Calculated properties

Neutral lanthanum on the nickel site in La2NiO6Zn (R-3) (simulation box of 40 atoms) was studied in r2SCAN+rVV10, where its net spin magnetization integrated over the cell equals 1 Bohr magnetons and its maximum spin magnetic moment on a single atom equals 0.086 Bohr magnetons. A neutral Mo vacancy (next to 3 S and 3 Se) in Mo2S2SeTe (P3m1) (24-atom cell) was studied in PBE+D3(BJ) (remark: doubtful), where its net spin magnetization integrated over the cell equals 0.456 Bohr magnetons and its maximum spin magnetic moment on a single atom equals 0.090 Bohr magnetons. An arsenic substitutional on sulfur in a sheet of Cu2S4W (with 6.25% arsenic) was studied in PBEsol, where its net spin magnetization integrated over the cell equals 1 Bohr magnetons and its maximum spin magnetic moment on a single atom equals 0.207 Bohr magnetons. Within PBEsol, a neutral iron-site vacancy in Co2FeSi (Fm-3m) (simulation box of 32 atoms) is found to have a net spin magnetization integrated over the cell of 37.71 Bohr magnetons and a maximum spin magnetic moment on a single atom of 2.762 Bohr magnetons. A mercury substitutional on silver (next to 3 Br and 3 Cl) in Ag3Br2Cl (P-3m1) (site fraction 1/12) was studied in revPBE+D3(BJ) (remark: doubtful), where its net spin magnetization integrated over the cell equals 0.107 Bohr magnetons and its maximum spin magnetic moment on a single atom equals 0.057 Bohr magnetons. An antimony substitutional on sulfur (site 2 of 4) in MoS8W3 (P-6m2) (site fraction 1/24) was studied in rVV10 (remark: doubtful), where its net spin magnetization integrated over the cell equals 0.235 Bohr magnetons and its maximum spin magnetic moment on a single atom equals 0.029 Bohr magnetons. Within r2SCAN, a neutral strontium-site vacancy (10-fold site) in Ca2OSb2Sr2 (Imm2) (simulation box of 35 atoms) (remark: doubtful: the moment doesn't fit the electron count, so bands are partly filled on this k-mesh) is found to have a net spin magnetization integrated over the cell of 1 Bohr magnetons and a maximum spin magnetic moment on a single atom of 0.103 Bohr magnetons. Within r2SCAN, an arsenic substitutional on sulfur in N2SZr2 (P6_3/mmc) (with 25% arsenic) (remark: doubtful) is found to have a net spin magnetization integrated over the cell of 0.076 Bohr magnetons and a maximum spin magnetic moment on a single atom of 0.041 Bohr magnetons. As substituting for C (site 6 of 6) in TiSiC2 (P3m1) (1 in 18) was studied in PBEsol (remark: doubtful), where its net spin magnetization integrated over the cell equals 0.999 Bohr magnetons. Within r2SCAN, a neutral cesium-site vacancy in cubic ClCsO4 (simulation box of 24 atoms) is found to have a net spin magnetization integrated over the cell of 1 Bohr magnetons and a maximum spin magnetic moment on a single atom of 0.073 Bohr magnetons. A gallium substitutional on arsenic in As2CoMnNa2 (P-4m2) (site fraction 1/8) was studied in PBEsol (remark: doubtful), where its net spin magnetization integrated over the cell equals 5.847 Bohr magnetons and its maximum spin magnetic moment on a single atom equals 2.321 Bohr magnetons. Within r2SCAN, a hafnium substitutional on yttrium (site 2 of 2) in NbO8TaY2 (C2) (site fraction 1/4) is found to have a net spin magnetization integrated over the cell of 0.999 Bohr magnetons and a maximum spin magnetic moment on a single atom of 0.730 Bohr magnetons. Within LDA, Cu substituting for Mn in MnHgSe2 (Cm) (1 in 8) (remark: doubtful: the moment doesn't fit the electron count, so bands are partly filled on this k-mesh) is found to have a net spin magnetization integrated over the cell of 4.873 Bohr magnetons and a maximum spin magnetic moment on a single atom of 4.034 Bohr magnetons. Within WC, a neutral zirconium-site vacancy in GeS2SiZr2 (P-4m2) (simulation box of 24 atoms) (remark: doubtful) is found to have a net spin magnetization integrated over the cell of 0.351 Bohr magnetons and a maximum spin magnetic moment on a single atom of 0.029 Bohr magnetons. A neutral H interstitial in 4H-ZnS (P63mc) (32-atom cell) was studied in revPBE, where its net spin magnetization integrated over the cell equals 0.999 Bohr magnetons and its maximum spin magnetic moment on a single atom equals 0.368 Bohr magnetons. Within LDA, a bismuth substitutional on tellurium in Cd3SSeTe (P3m1) (ε_biaxial = -1.5%, strain plane (0001) in the ordered-cell basis, doping level 1/4) (remark: doubtful: the moment doesn't fit the electron count, so bands are partly filled on this k-mesh) is found to have a net spin magnetization integrated over the cell of 0.667 Bohr magnetons and a maximum spin magnetic moment on a single atom of 0.128 Bohr magnetons. Within PBEsol, an antimony substitutional on selenium in CdO3Se (Pnma) (with 12.5% antimony) is found to have a net spin magnetization integrated over the cell of 1 Bohr magnetons and a maximum spin magnetic moment on a single atom of 0.123 Bohr magnetons. Pb substituting for In in wurtzite InN (P63mc) (25% Pb) was studied in PBE (remark: doubtful), where its net spin magnetization integrated over the cell equals 0.086 Bohr magnetons and its maximum spin magnetic moment on a single atom equals 0.036 Bohr magnetons. A neutral germanium-site vacancy (next to 1 Ge and 3 Si) in Ge2Si (P3m1) (simulation box of 24 atoms) was studied in r2SCAN (remark: doubtful), where its net spin magnetization integrated over the cell equals 0.435 Bohr magnetons and its maximum spin magnetic moment on a single atom equals 0.149 Bohr magnetons. Within PBE+D3(BJ), neutral lithium on the indium site in InLiO2 (P4/nmm) (+1.5% biaxial strain in the (001) plane of the ordered structure, 32-atom supercell) (remark: doubtful) is found to have a net spin magnetization integrated over the cell of 2.001 Bohr magnetons and a maximum spin magnetic moment on a single atom of 0.570 Bohr magnetons. Mg substituting for Li in RbLi2H3 (P-3m1) (12.5% Mg) was studied in r2SCAN (remark: doubtful), where its net spin magnetization integrated over the cell equals 0.208 Bohr magnetons and its maximum spin magnetic moment on a single atom equals 0.009 Bohr magnetons. Mn substituting for Zn (site 3 of 3) in MgZn3O4 (P3m1) (1 in 12) was studied in r2SCAN, where its net spin magnetization integrated over the cell equals 5 Bohr magnetons and its maximum spin magnetic moment on a single atom equals 4.429 Bohr magnetons. A neutral Al vacancy (next to 1 Al and 3 Se) in Al2SeS (R3m) (28-atom cell) was studied in PBE+D3 (remark: doubtful: the moment doesn't fit the electron count, so bands are partly filled on this k-mesh), where its net spin magnetization integrated over the cell equals 0.758 Bohr magnetons and its maximum spin magnetic moment on a single atom equals 0.059 Bohr magnetons. Hf substituting for La (6-fold site) in La4Ti3O12 (R-3) (1 in 8) was studied in PBEsol, where its net spin magnetization integrated over the cell equals 0.999 Bohr magnetons and its maximum spin magnetic moment on a single atom equals 0.298 Bohr magnetons. Within LDA, a neutral chlorine-site vacancy (5-fold site) in Cl8Li6V Suzuki phase (simulation box of 30 atoms) is found to have a net spin magnetization integrated over the cell of 7 Bohr magnetons and a maximum spin magnetic moment on a single atom of 2.691 Bohr magnetons. An arsenic substitutional on tellurium in GaIn3Se3Te (P3m1) (site fraction 1/4) was studied in LDA (remark: doubtful), where its net spin magnetization integrated over the cell equals 0.408 Bohr magnetons and its maximum spin magnetic moment on a single atom equals 0.054 Bohr magnetons. A neutral silicon-site vacancy in zincblende GeSi (F-43m) (simulation box of 54 atoms) was studied in r2SCAN (remark: doubtful), where its net spin magnetization integrated over the cell equals 0.249 Bohr magnetons and its maximum spin magnetic moment on a single atom equals 0.022 Bohr magnetons. Hg substituting for In in InGaTe2 (P-6m2) (1 in 8) was studied in PBE+D3(BJ) (remark: doubtful), where its net spin magnetization integrated over the cell equals 0.302 Bohr magnetons and its maximum spin magnetic moment on a single atom equals 0.008 Bohr magnetons. Neutral interstitial lithium in B4NP3 (Pmm2) (simulation box of 32 atoms) was studied in PBE+D3 (remark: doubtful), where its net spin magnetization integrated over the cell equals 0.000 Bohr magnetons and its maximum spin magnetic moment on a single atom equals 0.000 Bohr magnetons. Within r2SCAN+D3(BJ), As substituting for S (site 3 of 7) in Sn4S7Se (Cm) (7.14% As) is found to have a net spin magnetization integrated over the cell of 1.001 Bohr magnetons and a maximum spin magnetic moment on a single atom of 0.268 Bohr magnetons. Within r2SCAN+rVV10, a neutral native oxygen interstitial in NbO2 (I4_1/a) (simulation box of 24 atoms) (remark: doubtful: the moment doesn't fit the electron count, so bands are partly filled on this k-mesh) is found to have a net spin magnetization integrated over the cell of 1.139 Bohr magnetons and a maximum spin magnetic moment on a single atom of 0.406 Bohr magnetons. A bromine substitutional on selenium (site 1 of 2) in Ga3InS2Se2 (P3m1) (with 12.5% bromine) was studied in r2SCAN0 (remark: doubtful), where its net spin magnetization integrated over the cell equals 0.000 Bohr magnetons and its maximum spin magnetic moment on a single atom equals 0.000 Bohr magnetons.